DFT results

Q: What does r2SCAN+rVV10 give for a neutral Mg atom on Ga's site in clean GaAs (111)A substrate with the (2×2) surface structure (1.66 nm² cell) (remark: a carrier lies partly on the slab's underside)?
A: The average bond length between Mg in the outermost atomic layer and its host neighbors is 2.56 Å, the mean Mg–host bond distance with Mg in the 3rd atomic layer is 2.60 Å and the mean Mg–host nearest-neighbor distance in the fifth atomic layer is 2.54 Å.